DFT results

## am-In2O3, O atom (bonded to 4 In at 2.11 to 2.37 Å) (the higher in coupling of 2 such), quenched structure 1, no defects
r2SCAN results
remark: such values missed their lab check; a learned potential made the glass
quadrupole coupling C_Q of ¹⁷O: 1.59 MHz
field-gradient asymmetry η: 0.48